Simulation summary

tungsten-containing Σ = 7 (321)[-111] symmetrical tilt boundary in body-centred cubic Mo, substituting for Mo, 1.08 solute atoms per nm² by PBEsol + Landauer transport (remark: the same calculation in r2SCAN missed its lab check on pure metals' clean boundaries; the solute hardly binds there; the solute's site lies off the boundary plane; may not be converged) → specific resistance added to the clean boundary's 0.010 fΩ m², specific resistance 0.749 fΩ m², mean electron reflection probability 48.0 %, Landauer conductance per area 0.6409 ×10¹⁵ S/m²
Mn at the Σ3(111)[1-10] symmetric tilt CTB of fcc Rh, substituting for Rh, 1.33 solute atoms per nm² by LDA + Landauer transport (remark: the same calculation in r2SCAN missed its lab check on pure metals' clean boundaries; what a magnetic solute adds depends strongly on the functional; may not be converged) → specific resistance added to the clean boundary's 0.037 fΩ m², specific resistance 0.114 fΩ m², mean electron reflection probability 20.1 %, Landauer conductance per area 1.759 ×10¹⁵ S/m²
interstitial C at the asymmetric 70° grain boundary (10 -6 -4 1)/(8 -6 -2 -9) in hcp Ru, site ranked 89 of 94 from the most stable by a learned potential, 0.99 solute atoms per nm² by PBEsol + Landauer transport (remark: the same calculation in r2SCAN missed its lab check on pure metals' clean boundaries) → specific resistance added to the clean boundary's 0.085 fΩ m², specific resistance 0.848 fΩ m², mean electron reflection probability (incident from the (10 -6 -4 1) grain) 54.3 %, mean electron reflection probability (incident from the (8 -6 -2 -9) grain) 59.9 %, Landauer conductance per area 0.6737 ×10¹⁵ S/m²
O interstitial at the Σ5 (210)[001] symmetric tilt GB of L12 Al3Sc, 0.89 solute atoms per nm² by PBEsol + Landauer transport (remark: the same calculation in r2SCAN missed its lab check on pure metals' clean boundaries; may not be converged) → specific resistance added to the clean boundary's 0.24 fΩ m², specific resistance 1.72 fΩ m², mean electron reflection probability 49.8 %, Landauer conductance per area 0.2903 ×10¹⁵ S/m²
O at the Σ9 (114)[1-10] symmetric tilt grain boundary in fcc Cu, interstitial, 3.69 solute atoms per nm² by r2SCAN + Landauer transport (remark: this method missed its lab check on pure metals' clean boundaries; a lower structure may exist; may not be converged) → specific resistance added to the clean boundary's 0.304 fΩ m², specific resistance 0.421 fΩ m², mean electron reflection probability 32.3 %, Landauer conductance per area 0.7668 ×10¹⁵ S/m²
B-decorated Σ3(112)/[1-10] STGB in fcc-Ir, interstitial, 5.52 solute atoms per nm² by PBEsol+SOC + Landauer transport (remark: the same calculation in r2SCAN missed its lab check on pure metals' clean boundaries; may not be converged) → specific resistance added to the clean boundary's -0.048 fΩ m², specific resistance 0.553 fΩ m², mean electron reflection probability 51.3 %, Landauer conductance per area 0.9273 ×10¹⁵ S/m²
boron incorporated interstitially at a Σ = 5 symmetric tilt boundary ((210) boundary plane, [001] rotation axis) in NiAl with the CsCl structure, 1.36 solute atoms per nm² by PBEsol + Landauer transport (remark: the same calculation in r2SCAN missed its lab check on pure metals' clean boundaries; may not be converged) → specific resistance added to the clean boundary's 0 fΩ m², specific resistance 0.783 fΩ m², mean electron reflection probability 44.5 %, Landauer conductance per area 0.5678 ×10¹⁵ S/m²
Cl substituting for Cu at the (112)[1-10] symmetric tilt grain boundary in θ-CuAl2, 1.21 solute atoms per nm² by r2SCAN + Landauer transport (remark: this method missed its lab check on pure metals' clean boundaries; may include another fault beside the boundary; a lower structure may exist; may not be converged) → specific resistance added to the clean boundary's 0.207 fΩ m², specific resistance 0.795 fΩ m², mean electron reflection probability 44.1 %, Landauer conductance per area 0.5556 ×10¹⁵ S/m²